Computed values

compound & system & functional & remark & half the slab's total excess 2D stress along the 7.14 Å lattice vector (tensile positive) [N/m] & half the slab's total excess 2D stress perpendicular to the 7.14 Å lattice vector (tensile positive) [N/m] & excess shear stress abs(σ$_{12}$) per slab surface (axis 1 along the 7.14 Å lattice vector) [N/m] \\
\hline
a free-standing (111) film of 5 cation layers cut from polar orthorhombic (Pca21) Hf0.5Zr0.5O2 & polar axis c, Hf and Zr in alternate planes, with 4 H2O taken up on each face per 45 Å² cell & r2SCAN+rVV10 & not checked against measurements; includes the effect of the field from its faces' net charge & -0.93 & -0.42 & 0.34 \\